DFT results

CoSi2(111) without adsorbates, its outer trilayer consisting of one Co plane between two Si planes, surface Si atom (bonded to 2 Co and Si, and to O of the adsorbate; 0.1 Å above the adsorbate-free surface's top heavy atom) beside reacted N2O (split into N2 (on Co) and O (on Si)), coverage 0.91 per nm² / r2SCAN+rVV10 (remark: other products may be lower) / shortest Si–Co bond length 2.21 Å / longest Si–Co bond 2.22 Å / d_Si-Si 2.50 Å / d(Si–O_ads) 1.71 Å